Calculated properties

| Compound | Symmetry | Case | Theory | Remark | Surface energy [J/m2] |
|---|---|---|---|---|---|
| KTaO3 | R-3 | (11-20) surface, 10.9 Å film | rev-vdW-DF2 | doubtful: it includes the strain energy of another functional's geometry | 0.66 |
| RuB(112̄0) | #187 | 9.9 Å film | WC | doubtful: it includes the strain energy of another functional's geometry | 3.35 |
| PbCuF₄(010) | #12 | 11.5 Å film | BEEF-vdW | doubtful: it includes the strain energy of another functional's geometry | 0.33 |
| MgLaZnIn₂(100) | #119 | 6.7 Å film | PBEsol | - | 1.04 |